* amorphous SiO₂ with 4.1 OH/nm², reaction O-H* + MoCp2H2 → O-MoH2(C5H5)* + CpH (MoCp2H2 = bis(cyclopentadienyl)dihydridomolybdenum), 1.45 nm² supercell, gas pressure 10 Pa: transition-state theory on optB88-vdW//r2SCAN+rVV10 (remark: r2SCAN+rVV10 missed its lab check on sticking probabilities; one patch of a glass that a learned potential made; the adsorbed and transition states count from slightly different forms of the surface; the reference surface relaxed to a lower form; the slab has a lower form; with estimated vibrations) log k (base 10, k in s⁻¹) for the surface reaction from the adsorbed state at 250 °C 3.8